Simulation summary

At the PBEsol level, the (010) face of cobalt tungsten phosphide CoWP [Pnma, no. 62] (7.5 Å film) (remark: doubtful: it includes the strain energy of another functional's geometry) shows a surface formation energy of 2.9 J m⁻².

At the r2SCAN level, the (0001) surface of Mn3Pt [P63/mmc] (4.0 Å film) (remark: doubtful) shows a surface formation energy of 2.7 J m⁻².

At the r2SCAN level, a (100)-oriented ε-Ag3Sn surface [Pmmn, no. 59] (11.9 Å film) (remark: doubtful: it includes the strain energy of another functional's geometry) shows a surface formation energy of 0.6 J m⁻².

At the SevenNet-0 (machine-learned potential) level, the (100) face of molybdenum cobalt boride MoCo2B4 [Immm, no. 71] (4.5 Å film) shows a surface formation energy of 2.6 J m⁻².

According to PBE, the (100) surface of NbWCr2N2 [P4/nmm] (6.0 Å film) (remark: doubtful) has a surface formation energy of 2.8 J m⁻².

At the SevenNet-0 (machine-learned potential) level, a (110)-oriented anatase-type zirconium dioxide surface (5.7 Å film) shows a surface formation energy of 1.3 J m⁻². Experiment gives ZrO2 (amorphous) a mean surface energy of 0.7 J/m² (surface enthalpy, derived from calorimetric data).

According to PBE, a (010)-oriented Ga2GeSiO7 surface [Cm, no. 8] (8.1 Å film) has a surface formation energy of 1.3 J m⁻².

According to PET-OMat-S (machine-learned potential), the (110) face of molybdenum cobalt sulfide Mo2CoS4 [C2/m, no. 12] (9.2 Å film) has a surface formation energy of 0.8 J m⁻².